DFT results

[r2SCAN] wurtz-stannite Li2CdSiS4: bulk modulus = 44 GPa
[r2SCAN] calcium copper gallium silicide Ca3CuGa3Si2 (P-62m): colour CIELAB (L*) = 84, colour CIELAB (a*) = -3, colour CIELAB (b*) = 6, colour CIELAB (C*) = 7
[r2SCAN+rVV10] C10H8CdCl2I2N2 (P2_1/c): distance to the next valence band = 0.00 eV
[r2SCAN] calcium copper silicide Ca3Cu2Si3 (Cmcm): states at the Fermi level = 0.43 per eV per atom
[r2SCAN shifted to the HSE06 gap] zinc platinum oxide Zn2Pt3O8 (C2/m): refractive index at long wavelengths = 2.42, electronic permittivity = 5.88, refractive index at 589 nm = 2.55, birefringence at long wavelengths = 0.256, birefringence at 589 nm = 0.294, Abbe number = 14
[r2SCAN+rVV10 shifted to the HSE06 gap] C4H7ONICl (P-1): refractive index at 589 nm (at 50° from a) = 1.62, refractive index at 589 nm (at 33° from c) = 1.68, refractive index at 589 nm (at 40° from a) = 2.16
[r2SCAN+rVV10] MgCdGeCl6 (P4_2nm): electrons per atom (filled shells, Cd 4d) = 10, band centre from the valence band top (filled shells, Cd 4d) = -7.53 eV, electrons per atom (filled shells, Ge 4s) = 2.0, band centre from the valence band top (filled shells, Ge 4s) = -5.48 eV, electrons per atom (filled shells, Ge 4p) = 1.5, electrons per atom (filled shells, Cl 3p) = 5.6
[r2SCAN+rVV10] lanthanum gallium selenide LaGaSe2 (Pmc2_1): electron density of states mass = 1.4 m_e, effective density of conduction states at 300 K = 4.3e+19 per cm³, distance to the next conduction band = 0.49 eV, hole mass = 0.42 m_e, hole density of states mass = 0.52 m_e, effective density of valence states at 300 K = 9.3e+18 per cm³
[r2SCAN] SrLa2Pd4Ge4 (Immm): nearest neighbours (Pd–Ge) = 2.49 Å, nearest neighbours (Ge–Ge) = 2.51 Å, nearest neighbours (La–Ge) = 3.28 Å, nearest neighbours (Sr–Pd) = 3.30 Å
[r2SCAN] strontium palladium gallium silicide Sr2Pd3Ga4Si (P-4m2): electrons per atom (filled shells, Si 3p) = 2.9, band centre from the Fermi level (filled shells, Si 3p) = -3.53 eV
[r2SCAN] thulium nickel silicide Tm3Ni6Si2 (Im-3m): absorption of a small sphere in water (400 to 700 nm) = 19 μm²/μm³, absorption of a small sphere in water (700 to 1350 nm) = 3.8 μm²/μm³
[r2SCAN] Ba2NdCu2NbO8 (P4/mmm): mean spins with what they induce (Cu) = 0.64 μB
[r2SCAN+U] Na4CuPd3O8 (C2/m): volume = 11.5 Å³/atom
[r2SCAN] Ca2Zn10Al intermetallic (Pnnm): quadrupole coupling size (Al) = 6.89 MHz, highest NQR line (Al) = 2.06 MHz
[r2SCAN] CaRh6Se8 (R-3): interband ε2 (3 eV) = 11, interband ε2 (5 eV) = 5.6
[r2SCAN] Ti6InSn (Pm-3): shear modulus = 63.4 GPa, Young's modulus = 160 GPa, Poisson ratio = 0.26, density = 5.89 g/cm³, hydrostatic bulk modulus = 112 GPa, universal anisotropy index = 0.31
[r2SCAN+rVV10 shifted to the HSE06 gap] Cs2Se2S (Cmc2_1): refractive index at long wavelengths = 2.08, electronic permittivity = 4.32, refractive index at 589 nm = 2.31, birefringence at long wavelengths = 0.375, birefringence at 589 nm = 0.513, onset of direct absorption at 1 per μm = 2.19 eV
[r2SCAN] protactinium titanium oxide PaTi2O6 (P-31m): sizes of spin moments (with spin-orbit coupling, Ti) = 0.29 μB
[r2SCAN] BaPb2IF5 (P4/nmm): field gradient Vzz (Ba) = 0.33 ×10²¹ V/m², field gradient's asymmetry (Ba) = 0.00, quadrupole coupling size (Ba) = 1.90 MHz, highest NQR line (Ba) = 0.951 MHz, field gradient Vzz (I) = 0.67 ×10²¹ V/m², field gradient's asymmetry (I) = 0.00
[HSE06] SmAgPb intermetallic (P6_3mc) (remark: 4f levels left out): theoretical band gap = 0.00 eV
[r2SCAN] lanthanum cobalt ruthenium phosphide LaCoRuP2 (I-4m2): unscreened plasma energy of free electrons = 3.80 eV, least unscreened plasma energy over polarisations = 3.65 eV, lowest plasmon = 8.25 eV, sunlight absorbed by an opaque piece = 47 %, daylight through a 10 nm film = 24 %, width of hyperbolic range = 0.00 eV
[r2SCAN] Ta4CoCu intermetallic (P4/mcc): interband ε2 (0.5 eV) = 77, interband ε2 (0.75 eV) = 54, interband ε2 (1 eV) = 40, interband ε2 (1.25 eV) = 35, interband ε2 (1.5 eV) = 32, interband ε2 (2 eV) = 23
[r2SCAN] calcium tantalum nitride Ca5TaN5 (Pbcm): mean Bader charge (Ca) = 1.44 e, mean Bader charge (Ta) = 2.26 e, mean Bader charge (N) = -1.89 e
[r2SCAN+U] Zn2GaV3O8 (R-3): electron density of states mass = 16 m_e, effective density of conduction states at 300 K = 1.7e+21 per cm³, distance to the next conduction band of its spin = 0.02 eV, hole mass = 12 m_e, hole density of states mass = 20 m_e, effective density of valence states at 300 K = 2.3e+21 per cm³
[r2SCAN] silver lead fluoride Ag3PbF7 (Cm): field gradient Vzz (Pb) = 1.58 ×10²¹ V/m², field gradient's asymmetry (Pb) = 0.62
[r2SCAN+U] GdCr3(BO3)4 (R32): net magnetic moment = 0.80 μB/atom
[r2SCAN] CaCo3Rh3As4 (P-6m2): field gradient Vzz (Ca) = -1.61 ×10²¹ V/m², field gradient's asymmetry (Ca) = 0.05, quadrupole coupling size (Ca) = 1.59 MHz, highest NQR line (Ca) = 0.340 MHz, field gradient Vzz (Co) = -1.15 ×10²¹ V/m², field gradient's asymmetry (Co) = 0.28
[r2SCAN] YSc2Ir (Pnma): site moments (Sc) = 0.05 μB
[r2SCAN] scandium iridium germanide Sc3IrGe3 (Pnma): states at the Fermi level per eV per atom of its element (Sc 3d) = 0.66, states at the Fermi level per eV per atom of its element (Ir 5d) = 0.44, states at the Fermi level per eV per atom of its element (Ge 4s) = 0.012, states at the Fermi level per eV per atom of its element (Ge 4p) = 0.15
[r2SCAN+rVV10 shifted to the HSE06 gap] KNbOBr2Cl2 (C2): onset of direct absorption at 1 per μm = 3.05 eV, theoretical onset above band gap = 0.07 eV, onset of direct absorption at 10 per μm = 3.16 eV, direct absorption at 589 nm = 0.00 per μm, efficiency of an ideal solar cell 0.5 μm thick by direct absorption = 4.2 %
[r2SCAN] Ta5RuPt4 (P4/mmm): reflectance (450 nm) = 55 %, reflectance (550 nm) = 59 %, reflectance (633 nm) = 61 %, reflectance (650 nm) = 61 %
[r2SCAN+rVV10] barium copper indium nitride Ba14Cu2In4N7 (P2/m): resistivity times mean free path along worst axis = 953 ×10⁻¹⁶ Ω m²